Calculated properties

Compound	Symmetry	Theory	Result
Na₄UPu₃Se₈	R3̄m	r²SCAN+rVV10	U atomic magnetic moment μ(U) 2.53 Bohr magnetons
PtCuSb	Cmce	r²SCAN	ħω_p (intraband, unscreened) 4.65 eV; smallest principal Drude plasma energy ħω_p 3.28 eV; lowest plasmon frequency 15.29 eV; quasi-static Q_LSPR (−ε1/ε2) at 633 nm 0.55; solar-weighted absorptance of an optically thick sample 34 %; fraction of daylight transmitted by a 10-nm-thick film 26 %
SrPdCu₄	P6̄m2	r²SCAN	formation energy -0.19 eV per atom
RbIF₆	R3̄	r²SCAN shifted to the HSE06 gap + SOC	refractive index for 589 nm light polarised normal to the c axis 1.70; index of refraction along c at a wavelength of 589 nm 1.71
YCu2B2C	I4/mmm	r²SCAN	Y 4d orbital occupancy per atom 1.9; barycentre of the filled part of the Y 4d band referenced to the Fermi energy -3.71 eV; Cu 3d orbital occupancy per atom 9.6; barycentre of the filled part of the Cu 3d band referenced to the Fermi energy -3.57 eV; B 2p orbital occupancy per atom 2.7; barycentre of the filled part of the B 2p band referenced to the Fermi energy -4.45 eV
Mn₃Cr₅O₁₆	Cm	HSE06	computed direct band gap 1.33 eV
ZnF₂·2H₂O	C2/m	r²SCAN+rVV10 shifted to the HSE06 gap	E_onset (direct absorption, α = 1/μm) 7.13 eV; computed E_onset − Eg 0.37 eV; E_onset (direct absorption, α = 10/μm) 8.79 eV; optical absorption coefficient for vertical transitions at a wavelength of 589 nm 0.00 per μm; η_max of an ideal 0.5 μm thick solar cell (direct transitions only) 0.0 %
LaAsO₃	P2₁/c	r²SCAN	conduction-band effective mass 1.40 m_e